Simulation summary

| formula | symmetry | functional | exfoliation energy without the dispersion term [meV/Å²] |
|---|---|---|---|
| 1T-ZrTe2 | P-3m1 | r2SCAN+D4 | 6 |
| VTe2 | C2/m | r2SCAN+rVV10 | 4.7 |
| TiTe5 | Cmcm | r2SCAN+rVV10 | 4 |